First-principles data

DFT (r2SCAN) predicts that PtPd₂In (P4/mmm) (remark: without LO-TO splitting) has a highest-frequency Γ mode without LO–TO splitting of 193 cm^-1.
hybrid DFT (HSE06) gives CdMg₂ZnSeTe₃ (Amm2) a K0 of 41 GPa.
hybrid DFT (HSE06) gives plumbic oxide (I4/m) a calculated energy gap of 1.49 eV. In the lab, PbO2 (β, P42/mnm) shows an optical gap of 1.7 eV.
r2SCAN+D3(BJ)-ATM predicts that ZrMo2O8 (Pmn21) (+1.6% biaxial strain in the (001) plane, other dimensions held) has an average high-frequency dielectric constant of 3.381 and a zero-frequency electronic refractive index (directional average) of 1.839.
DFT-PBEsol gives Ta₂WSiC₄ (P3m1) (under biaxial strain of -0.8% in the (0001) plane) a lowest optical-branch frequency at the BZ center (negative for an imaginary mode) of 52.78 cm^-1.
PET-OMat-S+D3(BJ) (machine-learned potential) predicts that KCs2P (Fm-3m) has a mean atomic volume of 37.6 Å³ per atom.
DFT-PBEsol predicts that Nb₃Ru₂Mo (Amm2) has a density of states N(E) averaged over approximately EF ± 0.2 eV of 0.836 states/eV per atom, a modulus of rigidity (Hill average) of 92.94 GPa, an E_VRH of 246.5 GPa, a free-carrier plasma energy averaged over all directions of 5.053 eV, an orientationally averaged ρλ figure of merit of 9.329 10⁻¹⁶ Ω m² and a Hill-averaged Poisson ratio of 0.326.
hybrid DFT (HSE06) predicts that Ba₃SeTe₂ (P3̄m1) has a calculated direct gap Eg,dir of 2.768 eV.
DFT-PBEsol predicts that calcite-type magnesium carbonate (at p = 10 GPa) has a calculated direct gap Eg,dir of 5.566 eV.
vdW-DF3-opt1 predicts that La₃CuGeSe₇ (P6₃) has a formation energy per atom of -1.44 eV per atom.
r2SCAN+D4 gives BaGa2Te4 (Cccm) a mean atomic volume of 35.3 Å³ per atom.
PET-OMat-S+D3(BJ) (machine-learned potential) gives bismuth oxysulphide (P3̄m1) a mean atomic volume of 18.3 Å³ per atom.
Stillinger-Weber (force field) predicts that wurtzite cadmium(II) sulfide (P6₃mc) (+2% strain along the [112̄0] axis, no transverse cell relaxation) has an E(ε) − E(0) of 3.578 meV atom⁻¹ and a σ (uniaxial, tension positive) of 2.282 GPa.
DFT (r2SCAN) predicts that In3Al2P5 (I-4m2) (-1% biaxial strain in the (001) plane) (remark: without LO-TO splitting) has a highest-frequency Γ mode without LO–TO splitting of 438 cm^-1.
PET-OMat-S (machine-learned potential) predicts that In4Al2AsSb5 (P3m1) has a modulus of rigidity (Hill average) of 21.19 GPa, an E_VRH of 54.61 GPa, a second-order elastic constant C11 of 76.06 GPa, a second-order elastic constant C12 of 29.91 GPa, a second-order elastic constant C13 of 23.80 GPa and a second-order elastic constant C33 of 80.39 GPa.
DFT-PBEsol gives Mg3HgSe4 (P-43m) (+2.4% biaxial strain in the (111) plane) an E(ε) − E(0) of 7.569 meV atom⁻¹ and a mean biaxial stress (tension positive) of 1.881 GPa.
r2SCAN+rVV10 predicts that TaPdCu (P6̄m2) has a density of states N(E) averaged over approximately EF ± 0.2 eV of 0.675 states/eV per atom, a mean Fermi speed of 4.877 10⁵ m/s, a free-carrier plasma energy averaged over all directions of 6.031 eV, a free-carrier plasma energy in the ab plane of 5.559 eV, an intraband plasma energy for polarisation parallel to the c axis of 6.878 eV and an orientationally averaged ρλ figure of merit of 7.998 10⁻¹⁶ Ω m².
hybrid DFT (HSE06) predicts that Cu3Au-type NbIr₃ (under biaxial strain of +2.25% in the (001) plane) has a density of states N(E) averaged over approximately EF ± 0.2 eV of 0.249 states/eV per atom, a mean Fermi speed of 7.855 10⁵ m/s, an E(ε) − E(0) of 28.72 meV atom⁻¹ and a mean biaxial stress (tension positive) of 13.37 GPa.
DFT-PBEsol predicts that dititanium nitride (P3̄m1) (remark: without LO-TO splitting) has a highest-frequency Γ mode without LO–TO splitting of 593 cm^-1.
LDA (VWN) predicts that vanadium metal (Pm3̄n) has a density of states N(E) averaged over approximately EF ± 0.4 eV of 1.463 states/eV per atom.
DFT-PBEsol predicts that Ga₂AlSb₂As (Imm2) has a longitudinal sound speed in the polycrystalline material of 4.523 km/s, a S-wave velocity of the polycrystalline material of 2.588 km/s and a Debye characteristic temperature from elastic data of 287.0 K.
SevenNet-0 (machine-learned potential) predicts that InGa₃P₂Sb₂ (Amm2) has a modulus of rigidity (Hill average) of 16.73 GPa, an E_VRH of 44.85 GPa, a Hill-averaged Poisson ratio of 0.341, a HV (empirical estimate) of 2.526 GPa, a longitudinal sound speed in the polycrystalline material of 3.747 km/s and a S-wave velocity of the polycrystalline material of 1.842 km/s.
hybrid DFT (HSE06) gives In₃Al₃P₅Sb (P3m1) (remark: doubtful: it includes the strain energy of another functional's geometry) a formation energy per atom of -0.40 eV per atom.
DFT-PBEsol gives V₂Fe (P3̄m1) a formation energy per atom of -0.20 eV per atom.